Calculated properties

- wolframite-type GaTaO4 (P2/c), magnesium interstitial defect (Mg_i): the study of a defect (r2SCAN, against HSE06's band edges, with one trapped carrier's self-interaction removed) defect's formation energy in mid-gap, under the growth that favours it 0.31 eV, interstitial's formation energy in mid-gap, from its element -2.73 eV
- orthorhombic HfGa (Pnma): r2SCAN meta-GGA bulk modulus 134 GPa
- hexagonal ordered MnSb0.25As0.75 (P-6m2): r2SCAN meta-GGA magnetic moment 1.9 μB/atom
- monoclinic Fe5O7 (Cm): r2SCAN+U largest atomic moment 3.92 μB, magnetisation 0.40 T, lead of parallel spins over the best other order -116 meV per magnetic atom
- BaPd5Si2 (Immm), (001) surface: r2SCAN meta-GGA work function 2.6 eV
- 3C-SiC (F-43m): HSE06 with spin-orbit coupling where it matters, averaged at 300 K, over all directions mean hole mass in HSE06 0.68 mₑ [experiment: hole mass 0.45 m_e (3C)]
- (310)-oriented cubic NdZn3V4O12 surface (Im-3): r2SCAN meta-GGA surface energy 1.3 J/m2
- Ba4Ta2O9 (P63/m), (10-10) surface: r2SCAN meta-GGA semilocal ionisation energy 4.14 eV, semilocal electron affinity -0.50 eV
- monoclinic Cu2ZnSiTe2S2 (C2), rhodium replacing silicon (Rh_Si): the study of a defect (r2SCAN, along one configuration coordinate) width of the defect's emission band at half its height, at 300 K 0.20 eV, defect's Huang-Rhys factor 7.1
- orthorhombic ordered Hg0.25Zn0.75Te (Pmn21): HSE06 hybrid DFT theoretical least direct gap 1.58 eV, theoretical band gap with spin-orbit coupling 1.28 eV
- trigonal Li2CaO2 (P-3m1): HSE06 hybrid DFT theoretical least direct gap 6.65 eV, density 2.74 g/cm³, energy above competing phases 27 meV/atom
- rhombohedral ordered Sn0.125Ge0.875Te (R3m): G0W0 with spin-orbit coupling theoretical band gap 0.6 eV